Calculated properties

Cu₂ZnGa (space group Pmmn, orthorhombic) by r2SCAN meta-GGA => resistivity times mean free path along worst axis 10.8 ×10⁻¹⁶ Ω m²
CuAg₄Ga₄ (space group I4/mmm, tetragonal) by r2SCAN meta-GGA => resistivity times mean free path along worst axis 12.9 ×10⁻¹⁶ Ω m²
Li₃CrV₂Se₆ (space group C2/m, monoclinic) by r2SCAN meta-GGA => resistivity times mean free path along worst axis 279 ×10⁻¹⁶ Ω m², spin polarisation of current 100 %
Mn₂NiPt₉ (space group P4/mmm, tetragonal) by r2SCAN meta-GGA => resistivity times mean free path along worst axis 11.6 ×10⁻¹⁶ Ω m², spin polarisation of current 34 %
Tb₁₂Os₅C₁₅ (space group P6̄2m, hexagonal) by r2SCAN meta-GGA => resistivity times mean free path along worst axis 64.7 ×10⁻¹⁶ Ω m², spin polarisation of current 26 %
Pt₈InAl₂ (space group C2/m, monoclinic) by r2SCAN meta-GGA => resistivity times mean free path along worst axis 18.7 ×10⁻¹⁶ Ω m²
weberite-type Ag₂Te₂O₇ by r2SCAN meta-GGA => resistivity times mean free path along worst axis 448 ×10⁻¹⁶ Ω m²
Ca2CoGa3 (space group P63/mmc) by r2SCAN meta-GGA => resistivity times mean free path along worst axis 31.2 ×10⁻¹⁶ Ω m²
La₂Co₂GaC (space group Immm, orthorhombic) by r2SCAN meta-GGA => resistivity times mean free path along worst axis 31.7 ×10⁻¹⁶ Ω m²
Sr₂Tc₂Si₂C (space group C2/m, monoclinic) by r2SCAN meta-GGA => resistivity times mean free path along worst axis 48.9 ×10⁻¹⁶ Ω m²
Sm₃Cu₄Ge₄ (space group Immm, orthorhombic) by r2SCAN meta-GGA => resistivity times mean free path along worst axis 47.7 ×10⁻¹⁶ Ω m²
ordered VW₀.₇₅Mo₀.₂₅ (space group Pmmm, orthorhombic) by r2SCAN meta-GGA => resistivity times mean free path along worst axis 7.72 ×10⁻¹⁶ Ω m²